Computed values

* hydroxylated (0001) surface of α-Al2O3 with a bridging OH density of 15.3 nm⁻², O atom (in a molecule with no bond to the surface; bonded to C and Si; accepting an H bond from O; one of 3 alike) of intact adsorbed SiPh(OMe)3, areal coverage of 0.73 per square nanometer: PBEsol ΔSCF on r2SCAN+rVV10 geometries (remark: its lab check passed, but had no case like this) core-level O 1s binding energy (from the vacuum level of the adsorbate-free surface, calibrated to one measured line) 537.51 eV, core-level O 1s binding-energy shift (relative to the substrate's own line) 3.17 eV
* hydroxylated (001) surface of anatase TiO2 with 4.7 terminal OH groups per nm², O atom (in F2HOTi; bonded to H and Ti, and to Ti of the surface; donating an H bond to O) of the adsorbed product of the step O-TiF3* + H2O → O-TiF2(OH)* + HF (earlier: TiF4 binds at O-H and loses F as HF), areal coverage of 0.78 per square nanometer: HSE06 ΔSCF on r2SCAN+rVV10 geometries (remark: its lab check passed, but had no case like this; the real surface's full reconstruction is left out; the product may have lower forms) core-level O 1s binding energy (from the vacuum level of the adsorbate-free surface, calibrated to one measured line) 536.81 eV, core-level O 1s binding-energy shift (relative to the substrate's own line) 1.06 eV
* AlN(10-10), with one OH on each top Al and one H on each top N, O atom (bonded to Mo; one of 2 alike) of intact adsorbed MoO2Cl2, coverage 1.08 per nm²: r2SCAN ΔSCF on r2SCAN+rVV10 geometries (remark: its lab check passed, but had no case like this; the surface is metastable, as it has a lower form) core-level O 1s binding energy (from the vacuum level of the adsorbate-free surface, calibrated to one measured line) 535.76 eV
* bare (010)-oriented β-Ga2O3 surface, surface O atom (bonded to Ga, and to C of the adsorbate; 0.1 Å below the adsorbate-free surface's top heavy atom) beside reacted hexafluorobutadiene (split into F (on Ga) and C4F5 (on Ga and O)), areal coverage of 0.73 per square nanometer: r2SCAN ΔSCF on r2SCAN+rVV10 geometries (remark: its lab check passed, but had no case like this; the surface is metastable, as it has a lower form; other products may be lower) core-level O 1s binding energy (from the vacuum level of the adsorbate-free surface, calibrated to one measured line) 538.63 eV, core-level O 1s binding-energy shift (relative to the substrate's own line) 2.29 eV, initial-state part of the O 1s shift (relative to the substrate's own line) 1.63 eV, final-state (screening) part of the O 1s shift (relative to the substrate's own line) 0.66 eV
* bare 4H-SiC(11-20), O atom (in C5H7O2; bonded to C, and to Si of the surface; one of 2 alike) of reacted acetylacetone (enol) (split into C5H7O2 (on C and Si) and H (on C)), coverage 0.93 per nm²: PBEsol ΔSCF on r2SCAN+rVV10 geometries (remark: other products may be lower) core-level O 1s binding energy (from the vacuum level of the adsorbate-free surface, calibrated to one measured line) 536.88 eV
* OH-terminated m-HfO2(-111) (terminal OH: 2.3 nm⁻², bridging OH: 2.3 nm⁻²), surface O atom (bonded to 3 Hf, and to Zr of the adsorbate; 1.2 Å below the adsorbate-free surface's top heavy atom) beside the adsorbed product of the step O-Zr(C5H5)(NMe2)2* + H2O → O-Zr(C5H5)(NMe2)(OH)* + HNMe2 (earlier: ZrCp(NMe2)3 binds at O-H and loses NMe2 as HNMe2), areal coverage of 0.76 per square nanometer: PBEsol ΔSCF on r2SCAN+rVV10 geometries (remark: its lab check passed, but had no case like this; the product may have lower forms) core-level O 1s binding energy (from the vacuum level of the adsorbate-free surface, calibrated to one measured line) 535.28 eV, core-level O 1s binding-energy shift (relative to the substrate's own line) -0.07 eV
* (101) surface of α-cristobalite SiO2 with a single-silanol density of 4.9 nm⁻², surface O atom (bonded to Si, and to Hf of the adsorbate; 0.3 Å below the adsorbate-free surface's top heavy atom) beside the adsorbed product of the step O-Hf(OEt)3* → O-HfH(OEt)2* + MeCH=O (earlier: Hf(OEt)4 monomer binds at O-H and loses OEt as EtOH), areal coverage of 0.61 per square nanometer: PBEsol ΔSCF on r2SCAN+rVV10 geometries (remark: its lab check passed, but had no case like this; the product may have lower forms) core-level O 1s binding energy (from the vacuum level of the adsorbate-free surface, calibrated to one measured line) 536.77 eV, core-level O 1s binding-energy shift (relative to the substrate's own line) -1.17 eV
* OH-terminated MgO(111) with a bridging OH density of 13.1 nm⁻², surface O atom (bonded to 3 Mg, and to Ti of the adsorbate; 0.1 Å above the adsorbate-free surface's top heavy atom) beside the adsorbed product of the step O-H* + TiCl4 → O-TiCl3* + HCl, areal coverage of 1.09 per square nanometer: PBEsol ΔSCF on r2SCAN+rVV10 geometries (remark: its lab check passed, but had no case like this; the product may have lower forms) core-level O 1s binding energy (from the vacuum level of the adsorbate-free surface, calibrated to one measured line) 533.00 eV, core-level O 1s binding-energy shift (relative to the substrate's own line) 0.64 eV
* bare, unpassivated (110) GaAs, O atom (bonded to O, and to As of the surface) of intact adsorbed O2, areal coverage of 0.74 per square nanometer: r2SCAN ΔSCF on r2SCAN+rVV10 geometries (remark: its lab check passed, but had no case like this; a bond of the surface opens; less sure, as electrons probably drifted into a level that the hole pulls down) core-level O 1s binding energy (from the vacuum level of the adsorbate-free surface, calibrated to one measured line) 536.68 eV
* La2O3(0001) (hexagonal phase, clean surface), O atom (bonded to H and C, and to La of the surface; donating an H bond to O) of intact adsorbed MeOH, areal coverage of 0.83 per square nanometer: r2SCAN ΔSCF on r2SCAN+rVV10 geometries (remark: its lab check passed, but had no case like this; at best metastable, as a reacted form is lower; a little less sure, as it converged slowly) core-level O 1s binding energy (from the vacuum level of the adsorbate-free surface, calibrated to one measured line) 537.06 eV
* θ-TaN(0001), with a full layer of NH in the places of the next N, O atom (in ClMoO2; bonded to Mo; accepting 2 H bonds from N; one of 2 alike) of the adsorbed product of the step N-H* + MoO2Cl2 → N-MoO2Cl* + HCl, areal coverage of 1.12 per square nanometer: PBEsol ΔSCF on r2SCAN+rVV10 geometries (remark: its lab check passed, but had no case like this; an idealized termination; the program warned about the relaxation's electronic state; the slab is probably too thin, so it may be 0.4 eV off; the product may have lower forms) core-level O 1s binding energy (from the Fermi level, calibrated to one measured line) 530.04 eV
* bare W(110), O atom (bonded to C, and to 2 W of the surface) of intact adsorbed RuCpEt(CO)2, coverage 0.88 per nm²: RPBE ΔSCF on r2SCAN+rVV10 geometries (remark: its lab check passed, but had no case like this) core-level O 1s binding energy (from the Fermi level, calibrated to one measured line) 531.52 eV
* Ru(0001)-(2×2) with 0.25 ML of O in hcp sites, surface O atom (bonded to 3 Ru, and to Mo of the adsorbate; 0.2 Å above the adsorbate-free surface's top heavy atom) beside intact adsorbed Mo(NtBu)2(NMe2)2, areal coverage of 0.57 per square nanometer: r2SCAN ΔSCF on r2SCAN+rVV10 geometries (remark: its lab check passed, but had no case like this) core-level O 1s binding energy (from the Fermi level, calibrated to one measured line) 530.53 eV
* clean Mo(110), O atom (bonded to C; one of 3 alike) of intact adsorbed Cr(CO)6, areal coverage of 0.89 per square nanometer: r2SCAN ΔSCF on r2SCAN+rVV10 geometries (remark: its lab check passed, but had no case like this; a charge-transfer final state, so the main line may lie higher) core-level O 1s binding energy (from the Fermi level, calibrated to one measured line) 532.77 eV
* amorphous Si3N4 with surface densities of 4.3 F per nm² and 4.3 NH per nm², O atom (in O2; bonded to O, and to Si of the surface) of reacted O2 (split into O (on N) and O (on Si)), areal coverage of 0.86 per square nanometer: HSE06 ΔSCF on r2SCAN+rVV10 geometries (remark: its lab check passed, but had no case like this; one small patch, and a learned potential made the glass; the surface is metastable, as it has a lower form; other products may be lower; less sure, as electrons probably drifted into a level that the hole pulls down) core-level O 1s binding energy (from the vacuum level of the adsorbate-free surface, calibrated to one measured line) 536.32 eV
* Si(111), with one Cl on each top Si atom, O atom (in O2Ru; bonded to Ru) of reacted RuO4 (split into ClO2Ru (with Cl from the slab, on Si) and 2 × O (on Si)), coverage 0.87 per nm²: HSE06 ΔSCF on r2SCAN+rVV10 geometries (remark: its lab check passed, but had no case like this; other products may be lower; less sure, as electrons probably drifted into a level that the hole pulls down) core-level O 1s binding energy (from the vacuum level of the adsorbate-free surface, calibrated to one measured line) 537.16 eV
* clean Cu(100), O atom (bonded to Mo, and to Cu of the surface) of intact adsorbed MoO2Cl2, areal coverage of 0.99 per square nanometer: PBEsol ΔSCF on r2SCAN+rVV10 geometries (remark: its lab check passed, but had no case like this; at best metastable, as a reacted form is lower) core-level O 1s binding energy (from the Fermi level, calibrated to one measured line) 530.56 eV
* TiN(111) slab capped by a complete layer of NH in place of the next N plane, O atom (in HO2; bonded to H and O, and to Ti of the surface; donating an H bond to N) of reacted O3 (split into HO2 (with H from the slab, on Ti) and O (on Ti)), areal coverage of 1.08 per square nanometer: RPBE ΔSCF on r2SCAN+rVV10 geometries (remark: its lab check passed, but had no case like this; an idealized termination; other products may be lower) core-level O 1s binding energy (from the Fermi level, calibrated to one measured line) 532.55 eV
* bare bixbyite Y2O3(111), surface O atom (bonded to 3 Y, and to Si of the adsorbate; 0.2 Å above the adsorbate-free surface's top heavy atom) beside reacted SiMe3Cl (split into C3H9Si (on O and Y) and Cl (on Y)), coverage 0.52 per nm²: HSE06 ΔSCF on r2SCAN+rVV10 geometries (remark: its lab check passed, but had no case like this; other products may be lower) core-level O 1s binding energy (from the vacuum level of the adsorbate-free surface, calibrated to one measured line) 535.63 eV, core-level O 1s binding-energy shift (relative to the substrate's own line) 1.88 eV
* clean (001) face of ZrO2 in the monoclinic phase, surface O atom (bonded to 3 Zr; 2.6 Å below the adsorbate-free surface's top heavy atom) beside reacted MoO2Cl2 (split into ClMoO2 (on O and Zr) and Cl (on Zr)), areal coverage of 0.93 per square nanometer: PBEsol ΔSCF on r2SCAN+rVV10 geometries (remark: its lab check passed, but had no case like this; the surface is metastable, as it has a lower form; other products may be lower) core-level O 1s binding energy (from the vacuum level of the adsorbate-free surface, calibrated to one measured line) 535.51 eV, core-level O 1s binding-energy shift (relative to the substrate's own line) -0.31 eV
* dimer-reconstructed Si0.5Ge0.5(100) bearing OH on Si and H on Ge in all dimers, in an alternating left-right pattern along the row, surface O atom (bonded to H, and to Si of the adsorbate; donating an H bond to O; 0.2 Å above the adsorbate-free surface's top heavy atom) beside reacted SiHMe3 (split into C3H10OSi (with OH from the slab, with no bond to the surface) and H (on Si)), areal coverage of 0.82 per square nanometer: r2SCAN ΔSCF on r2SCAN+rVV10 geometries (remark: its lab check passed, but had no case like this; one random arrangement of the alloy; other products may be lower) core-level O 1s binding energy (from the vacuum level of the adsorbate-free surface, calibrated to one measured line) 535.95 eV
* bare, unpassivated (110) InAs, O atom (in ClMoO2; bonded to Mo, and to In of the surface; one of 2 alike) of the adsorbed product of the step MoO2Cl2 → MoO2Cl* + Cl*, areal coverage of 0.64 per square nanometer: r2SCAN ΔSCF on r2SCAN+rVV10 geometries (remark: its lab check passed, but had no case like this; the product may have lower forms; less sure, as electrons probably drifted into a level that the hole pulls down) core-level O 1s binding energy (from the vacuum level of the adsorbate-free surface, calibrated to one measured line) 535.74 eV
* hydroxylated rutile SnO2(110), with 4.7 terminal OH and 4.7 bridging OH per nm², O atom (in HOZn; bonded to H and Zn; accepting an H bond from O) of the adsorbed product of the step O-ZnEt* + H2O → O-Zn(OH)* + C2H6 (earlier: ZnEt2 binds at O-H and loses Et as C2H6), coverage 0.78 per nm²: HSE06 ΔSCF on r2SCAN+rVV10 geometries (remark: its lab check passed, but had no case like this; the product may have lower forms) core-level O 1s binding energy (from the vacuum level of the adsorbate-free surface, calibrated to one measured line) 536.23 eV, core-level O 1s binding-energy shift (relative to the substrate's own line) 0.19 eV
* OH-terminated amorphous InGaZnO4 (6.9 OH nm⁻²), surface O atom (bonded to Ga, and to Zr of the adsorbate; 0.1 Å above the adsorbate-free surface's top heavy atom) beside the adsorbed product of the step O-H* + O-Zr(NEtMe)3* → (O)2Zr(NEtMe)2* + HNEtMe (earlier: Zr(NEtMe)4 binds at O-H and loses NEtMe as HNEtMe), areal coverage of 0.86 per square nanometer: PBEsol ΔSCF on r2SCAN+rVV10 geometries (remark: its lab check passed, but had no case like this; one small patch, and a learned potential made the glass; the surface is metastable, as it has a lower form; the product may have lower forms) core-level O 1s binding energy (from the vacuum level of the adsorbate-free surface, calibrated to one measured line) 535.11 eV, core-level O 1s binding-energy shift (relative to the substrate's own line) 0.46 eV
* amorphous ZrO2 between Pt(111) electrodes, O atom (bonded to 3 Zr at 2.15 to 2.46 Å and 1 Pt at 2.16 Å; 2.2 Å into the amorphous ZrO2 from the electrode's outer plane) in a stack: r2SCAN ΔSCF (remark: atoms' shifts narrowly missed their lab check; one small model of the interface; the oxide's binding energies are probably too high) core-level O 1s binding energy (from the Fermi level, calibrated to one measured line) 529.51 eV
* m-HfO2(010) between two Mo(110) contacts (5.6 extra O/nm²), O atom (bonded to 2 Hf at 2.02 to 2.06 Å and 1 Mg at 2.06 Å; bonded to the added Mg; 4.5 Å into the monoclinic HfO2(010) from the electrode's outer plane) at Mg on Hf's site (3.2 Å into the monoclinic HfO2(010) from the electrode's outer plane) in a stack: r2SCAN ΔSCF (remark: atoms' shifts narrowly missed their lab check; one small model of the interface; the oxide's binding energies are probably too high) core-level O 1s binding energy (from the Fermi level, calibrated to one measured line) 530.30 eV
* hydroxylated wurtzite ZnO(0001), with 5.6 bridging OH per nm², O atom (in C5H13InNO; bonded to H and In, and to Zn of the surface; accepting an H bond from O) of the adsorbed product of the step O-InMe(dmp)* + H2O → O-In(OH)(dmp)* + CH4 (earlier: InMe2(dmp) binds at O-H and loses Me as CH4; dmp = 3-dimethylaminopropyl), coverage 0.92 per nm²: HSE06 ΔSCF on r2SCAN+rVV10 geometries (remark: its lab check passed, but had no case like this; the slab has an unscreened polarization field; the slab's own field lowers the top's lines by roughly 0.2 eV against the substrate's; the product may have lower forms) core-level O 1s binding energy (from the vacuum level of the adsorbate-free surface, calibrated to one measured line) 533.97 eV, core-level O 1s binding-energy shift (relative to the substrate's own line) 0.86 eV
* bare, unpassivated (110) InP, O atom (bonded to H and C; donating an H bond to O) of intact adsorbed hexafluoroacetylacetone (enol), areal coverage of 0.68 per square nanometer: PBEsol ΔSCF on r2SCAN+rVV10 geometries (remark: its lab check passed, but had no case like this) core-level O 1s binding energy (from the vacuum level of the adsorbate-free surface, calibrated to one measured line) 537.15 eV
* clean (111) facet of bixbyite-structured In2O3, O atom (bonded to C, and to In of the surface; accepting an H bond from O) of intact adsorbed acetylacetone (enol), areal coverage of 0.56 per square nanometer: r2SCAN ΔSCF on r2SCAN+rVV10 geometries (remark: at best metastable, as a reacted form is lower) core-level O 1s binding energy (from the vacuum level of the adsorbate-free surface, calibrated to one measured line) 536.22 eV, core-level O 1s binding-energy shift (relative to the substrate's own line) 1.28 eV, initial-state part of the O 1s shift (relative to the substrate's own line) 0.15 eV, final-state (screening) part of the O 1s shift (relative to the substrate's own line) 1.13 eV
* bare, unpassivated (110) In0.5Ga0.5As, O atom (bonded to O, and to As of the surface) of intact adsorbed O3, areal coverage of 0.69 per square nanometer: r2SCAN ΔSCF on r2SCAN+rVV10 geometries (remark: its lab check passed, but had no case like this; the alloy is an ordered stand-in; at best metastable, as a reacted form is lower; less sure, as electrons probably drifted into a level that the hole pulls down) core-level O 1s binding energy (from the vacuum level of the adsorbate-free surface, calibrated to one measured line) 536.64 eV
* m-HfO2(010) between two W(110) contacts (5.6 extra O/nm²), O atom (bonded to 1 W at 2.10 Å and 2 Hf at 2.13 to 2.17 Å; 2.5 Å from the defect's centre; 2.2 Å into the monoclinic HfO2(010) from the electrode's outer plane) at an O vacancy (3.9 Å into the monoclinic HfO2(010) from the electrode's outer plane) in a stack: r2SCAN ΔSCF (remark: atoms' shifts narrowly missed their lab check; one small model of the interface; includes a wider rearrangement of the stack; the oxide's binding energies are probably too high) core-level O 1s binding energy (from the Fermi level, calibrated to one measured line) 530.06 eV